First-principles data

With ωB97M-V//ωB97X-D3(BJ), we obtain for the gas-phase dissociation BCl(OMe) → B(OMe) + Cl (remark: not checked against measurements) a D_0 of 3.03 eV.
With CCSD(T)//ωB97X-D3(BJ), we obtain for the dissociation of SnBrI into SnBr and I in the gas phase (remark: not checked against measurements) a D_0 of 2.62 eV.
Calculations on the gas-phase dissociation Pt(acac) → Pt + acac (acac: acetylacetonato) with ωB97M-V//ωB97X-D3(BJ) (remark: not checked against measurements; a ground state's spin is unsure) yield a D_0 of 2.80 eV.
With PBE0-D3(BJ)//ωB97X-D3(BJ), we obtain for the gas-phase dissociation Rh(EtCp)(CO)2 → Rh(EtCp)(CO) + CO (remark: not checked against measurements; a ground state's spin is unsure) a D_0 of 2.41 eV.
Calculations on the dissociation of gaseous RuCl₃(OH) into RuCl₃ and OH with ωB97M-V//ωB97X-D3(BJ) (remark: not checked against measurements) yield a D_0 of 2.59 eV.
Calculations on the gas-phase dissociation SnCl3(OtBu) → SnCl3 + OtBu with ωB97M-V//ωB97X-D3(BJ) (remark: not checked against measurements) yield a D_0 of 3.19 eV.
Calculations on the gas-phase dissociation Si(tBu)F3 → SiF3 + tBu with B2GP-PLYP-D3(BJ)//ωB97X-D3(BJ) (remark: not checked against measurements) yield a D_0 of 3.86 eV.
With PBE0-D3(BJ)//ωB97X-D3(BJ), we obtain for the gas-phase dissociation Sn(NMe2)4 → Sn(NMe2)3 + NMe2 (remark: not checked against measurements) a D_0 of 2.17 eV.
With CCSD(T)//ωB97X-D3(BJ), we obtain for the dissociation of gaseous Ir(CO)(PH₃) into Ir(PH₃) and CO (remark: not checked against measurements) a D_0 of 2.29 eV.
Calculations on the gas-phase dissociation GaCl(NMe2)2 → Ga(NMe2)2 + Cl with PBE0-D3(BJ)//ωB97X-D3(BJ) (remark: not checked against measurements) yield a D_0 of 4.49 eV.
With r2SCAN-D4//ωB97X-D3(BJ), we obtain for the gas-phase dissociation SiHMe2Cl → SiHMe2 + Cl (remark: not checked against measurements) a D_0 of 4.83 eV.
Calculations on the dissociation of InCl₃(NH₃) into InCl₂(NH₃) and Cl in the gas phase with ωB97M-V//ωB97X-D3(BJ) (remark: not checked against measurements) yield a D_0 of 4.03 eV.